Calculated properties

When crystalline Ti3MoN4/amorphous ZrO2 is calculated with r2SCAN with HSE06 band edges (remark: a learned potential made the glass; doubtful), the p-type Schottky barrier height is 4.185 eV.
We ran r2SCAN with hybrid band edges on the interface between amorphous La0.6B0.4O1.5 and GaN (remark: a learned potential made the glass) and found that its valence-band offset ΔEv (hole barrier) is 0.874 eV.
We ran r2SCAN with hybrid band edges on amorphous Ga0.7Hf0.3O1.65 on GaN (remark: a learned potential made the glass) and found that its valence-band offset ΔEv (hole barrier) is 1.33 eV.
When the interface between amorphous La2O3 and GaN(0001) is calculated with r2SCAN with dielectric-dependent hybrid r2SCAN band edges (remark: a learned potential made the glass; this method failed its lab check), the valence-band offset ΔEv (hole barrier) is 0.21 eV and the CBM of La2O3 above the VBM of GaN is 5.17 eV. As measured, the interface of GaN with La2O3 has a valence band offset of 0.63 eV (GaN's edge is the higher, film, MBE La2O3, XPS).
We ran r2SCAN with HSE06 band edges on Pb3W/amorphous Al2O3 (remark: a learned potential made the glass; doubtful) and found that its p-type Schottky barrier height is 4.263 eV.
We ran r2SCAN with HSE06 band edges on La3Cr/amorphous Al2O3 (remark: a learned potential made the glass; doubtful) and found that its p-type Schottky barrier height is 4.957 eV.
We ran r2SCAN with hybrid band edges on the interface between amorphous Si0.7Nb0.3O2.15 and 4H-SiC (remark: a learned potential made the glass) and found that its valence-band offset ΔEv (hole barrier) is 3.323 eV.
When TiV/amorphous Al2O3 is calculated with r2SCAN with HSE06 band edges (remark: a learned potential made the glass; doubtful), the p-type Schottky barrier height is 4.684 eV.
When the interface between amorphous Ta0.6Sc0.4O2.1 and GaN is calculated with r2SCAN with hybrid band edges (remark: a learned potential made the glass), the valence-band offset ΔEv (hole barrier) is 1.006 eV.
We ran r2SCAN with HSE06 band edges on crystalline AuW/amorphous Al2O3, with 4.5 interfacial O atoms per nm² (remark: a learned potential made the glass; doubtful) and found that its p-type Schottky barrier height is 3.482 eV.
We ran r2SCAN+rVV10 with HSE06 band edges on Fm-3m Ir(110) on P21/c Bi2O3(10-1) (remark: this method failed a lab check: a barrier's change between two metals on one substrate) and found that its p-type Schottky barrier height is 1.67 eV.
We ran r2SCAN with HSE06 band edges on Ba3Zr/amorphous HfO2 (remark: a learned potential made the glass; doubtful) and found that its p-type Schottky barrier height is 4.614 eV.